formula & case & functional & remark & result \\
\hline
amorphous InGaZnO4 & Ga atom (bonded to 5 O; 3.68 Å from the defect) at an O vacancy (charge +2; the missing O was bonded to 2 In and 1 Zn; nearest metals Zn at 2.1 Å, In at 2.2 Å, In at 2.4 Å, Ga at 3.1 Å and Ga at 3.4 Å) & HSE06 on r²SCAN geometries & such values missed their lab check; a learned potential made the glass & ⁷¹Ga C_Q 16.1 MHz \\
In-Ga-Zn oxide (amorphous, 1:3:2 metal atomic ratio) & Ga atom (bonded to 4 O at 1.85 to 1.90 Å), non-defective cell, melt-quench realization 4 & r²SCAN with semicore states & such values missed their lab check; a learned potential made the glass & ⁷¹Ga C_Q -10.1 MHz \\
amorphous In-Ga-Zn oxide (In:Ga:Zn = 2:1:1) & Ga atom (bonded to 4 O at 1.81 to 1.87 Å), defect-free, quenched sample 3 & r²SCAN with semicore states & such values missed their lab check; a learned potential made the glass & ⁷¹Ga C_Q 12.9 MHz \\
amorphous Ga2O3 & Ga atom (bonded to 5 O; 2.65 Å from the defect) at interstitial H (charge +1; as a hydroxyl; nearest metals Ga at 2.4 Å, Ga at 2.5 Å, Ga at 2.6 Å, Ga at 2.6 Å and Ga at 2.7 Å) & r2SCAN meta-GGA & such values missed their lab check; a learned potential made the glass & ⁷¹Ga C_Q -15.7 MHz; quadrupolar asymmetry parameter ηQ 0.33 \\
amorphous In-Ga oxide (In:Ga = 1:2) & Ga atom (bonded to 5 O; 3.97 Å from the defect) at an O vacancy holding one H (charge -1; as H on metal; the missing O was bonded to 4 Ga; nearest metals Ga at 1.7 Å, Ga at 2.0 Å, Ga at 2.2 Å, Ga at 2.2 Å and Ga at 3.3 Å) & LAK on r²SCAN geometries & such values missed their lab check; a learned potential made the glass; it may ionize in a larger cell; metals trap two of the electrons, and in HSE06 such forms are almost never as stable as charge +1 & ⁷¹Ga C_Q -27.2 MHz \\
a-GaZnO (Ga:Zn = 1:1) & Ga atom (bonded to 4 O; 3.49 Å from the defect) at interstitial H (charge -1; as H on metal; nearest metals Zn at 1.6 Å, Zn at 1.9 Å, Ga at 2.2 Å, Ga at 3.0 Å and Ga at 3.1 Å) & HSE06 on r²SCAN geometries & such values missed their lab check; a learned potential made the glass; usually not the lowest form at this charge & ⁷¹Ga C_Q -10.6 MHz \\